Simulation summary

When a W$_\text{Hf}$ center in polar orthorhombic HfO$_2$ (space group Pca2$_1$) (spin state with total moment 1 μB for defect charge -5 and 0 μB for defect charge -6) is calculated with HSE06 hybrid DFT (remark: one charge is never the lowest (negative U); the same atoms are lower as another defect; an unsure charge correction; such values missed their lab check), the emission width at 0 K (hole capture at charge -6) is 0.41 eV.